DFT results

Q: What does HSE06 hybrid DFT give for the point defect V_O in A-La₂O₃ (net charge -1, electron spin 1/2, O lattice position surrounded by 6 La atoms at distances averaging 2.73 Å, symmetry close to C_3v) (remark: this charge is never the stable one; the defect's images may have set the spin's place)?
A: The spin population summed over all La atoms is 0.53 electrons and the spin population summed over all O atoms is 0.48 electrons.